With DFT-r2SCAN, we obtain for TiNb3Pd8 (Immm) an atomic volume of 15.8 Å^3/atom. With DFT-PBEsol, we obtain for VRh4 (I4/m) an atomic volume of 13.3 Å^3/atom. With r²SCAN+D3(BJ), we obtain for Gd2In2Se5S (Cm) an atomic volume of 28.5 Å^3/atom. With DFT-PBEsol, we obtain for ordered Ca₀.₂₅Sr₀.₇₅S (P4/mmm) (+1.5% biaxial strain parallel to (100)) an atomic volume of 26.1 Å^3/atom.